First-principles data

Compound	Space group	System	Functional	Result
half-Heusler YNiBi	-	(110) surface plane, thickness t = 13.5 Å	DFT (PBEsol)	nearest-neighbor distance averaged over all atoms 2.693 Å; slab thickness between the outermost nuclei 11.63 Å; shortest nearest-neighbor distance 2.548 Å
Tl2BiSbSe4	C2/m, monoclinic	(010) surface plane, thickness t = 10.5 Å	DFT (PBEsol)	nearest-neighbor distance averaged over all atoms 2.874 Å; slab thickness between the outermost nuclei 8.495 Å; shortest nearest-neighbor distance 2.698 Å
K4ZnP2	R-3m	(11-20) surface, 8.5 Å film	DFT (PBE)	nearest-neighbor distance averaged over all atoms 2.780 Å; slab thickness between the outermost nuclei 5.752 Å; shortest nearest-neighbor distance 2.218 Å
TaTe2	P6_3/mmc, hexagonal	freestanding sheet, 4 monolayers	PBE+D3(BJ)	nearest-neighbor distance averaged over all atoms 2.787 Å; geometric thickness (center to center of the outermost atoms) 23.52 Å; mean interlayer distance 6.610 Å
ordered W0.4Mo0.6	C2/m, monoclinic	(100) surface plane, thickness t = 12.8 Å	DFT (PBEsol)	nearest-neighbor distance averaged over all atoms 2.616 Å; slab thickness between the outermost nuclei 11.19 Å; shortest nearest-neighbor distance 2.514 Å
CuPt-type In0.5Ga0.5P	-	(11-20) surface plane, thickness t = 4.1 Å	DFT (PBE)	nearest-neighbor distance averaged over all atoms 2.369 Å; slab thickness between the outermost nuclei 2.666 Å; shortest nearest-neighbor distance 2.310 Å
Y2O3	R-3c, rhombohedral	(0001) surface plane, thickness t = 7.6 Å	DFT (PBE)	nearest-neighbor distance averaged over all atoms 2.164 Å; slab thickness between the outermost nuclei 5.919 Å; shortest nearest-neighbor distance 2.072 Å
CoCu	P2/m, monoclinic	(001) surface plane, thickness t = 18.2 Å	DFT (PBEsol)	nearest-neighbor distance averaged over all atoms 2.412 Å; slab thickness between the outermost nuclei 16.32 Å; shortest nearest-neighbor distance 2.363 Å
HfZr2CN2	P-3m1	(10-10) surface, 5.6 Å film	DFT (PBEsol)	nearest-neighbor distance averaged over all atoms 2.081 Å; slab thickness between the outermost nuclei 4.234 Å; shortest nearest-neighbor distance 2.022 Å
Nb2CTe	Imm2, orthorhombic	(100) surface plane, thickness t = 6.4 Å	DFT (PBE)	nearest-neighbor distance averaged over all atoms 2.176 Å; slab thickness between the outermost nuclei 4.932 Å; shortest nearest-neighbor distance 1.560 Å
Mo2Fe	Fmmm, orthorhombic	(001) surface plane, thickness t = 19.3 Å	DFT (PBE)	nearest-neighbor distance averaged over all atoms 2.599 Å; slab thickness between the outermost nuclei 17.02 Å; shortest nearest-neighbor distance 2.578 Å
Sc2CS	P3m1	(11-20) surface, 5.6 Å film	DFT (PBEsol)	nearest-neighbor distance averaged over all atoms 2.147 Å; slab thickness between the outermost nuclei 4.306 Å; shortest nearest-neighbor distance 1.971 Å
ordered Sc0.5In0.5N	R-3m, rhombohedral	(11-20) surface plane, thickness t = 4.9 Å	DFT (PBEsol)	nearest-neighbor distance averaged over all atoms 2.187 Å; slab thickness between the outermost nuclei 3.278 Å; shortest nearest-neighbor distance 2.089 Å
InAuCuSb	P3m1, trigonal	(11-20) surface plane, thickness t = 6.5 Å	DFT (PBE)	nearest-neighbor distance averaged over all atoms 2.658 Å; slab thickness between the outermost nuclei 4.500 Å; shortest nearest-neighbor distance 2.589 Å
SnC	P3m1, trigonal	(11-20) surface plane, thickness t = 5.4 Å	DFT (PBE)	nearest-neighbor distance averaged over all atoms 1.893 Å; slab thickness between the outermost nuclei 4.156 Å; shortest nearest-neighbor distance 1.301 Å
WNbO4	Cmmm, orthorhombic	(010) surface plane, thickness t = 7.0 Å	DFT (PBEsol)	nearest-neighbor distance averaged over all atoms 1.946 Å; slab thickness between the outermost nuclei 6.864 Å; shortest nearest-neighbor distance 1.887 Å